Compound & Case & Functional & Remark & Atomic binding energy to the surface, referenced to the atom in vacuum (positive if bound) [eV] \\
\hline
indium adatom on iridium (111) & unreacted with the surface & r2SCAN+rVV10 & this method missed its lab check & 3.67 \\
single In adatom on α-cristobalite SiO2(101) with 2.4 OSiMe3 and 2.4 OH per nm² & unreacted with the surface & PBEsol & the same calculation in r2SCAN+rVV10 missed its lab check; an atom lies within the surface & 0.52 \\
single Mg adatom on bare rutile TiO2(110) & unreacted with the surface & PBEsol & the same calculation in r2SCAN+rVV10 missed its lab check; depends on the slab's thickness & 2.34 \\
one Nb adatom on bare c-TaN(100) (distorted) & unreacted with the surface & PBEsol & the same calculation in r2SCAN+rVV10 missed its lab check; rests on an intact structure that is metastable against reacting with the surface; the program warned about an electronic state; a soft, vacancy-free slab, unlike the real crystal & 4.98 \\
manganese adatom on copper (100) & unreacted with the surface & PBEsol & the same calculation in r2SCAN+rVV10 missed its lab check & 3.04 \\
a single Ag adatom on β-Si3N4(10-10) with 4.5 NH2 and 4.5 NH per nm² & unreacted with the surface & PBEsol & the same calculation in r2SCAN+rVV10 missed its lab check & 0.54 \\
isolated Re adatom on the clean (001) surface of tetragonal β-Mo$_2$N-type W$_2$N & including any reaction with the surface & r2SCAN+rVV10 & this method missed its lab check; it reacts with the surface, and a lower structure may well be missing; the slab's magnetism may be an artefact; the surface is metastable, as it has a lower form & 7.38 \\
a single Ag adatom on monolayer MoSe2 & unreacted with the surface & HSE06+D3(BJ)//r2SCAN+rVV10 & the same calculation in r2SCAN+rVV10 missed its lab check & 0.87 \\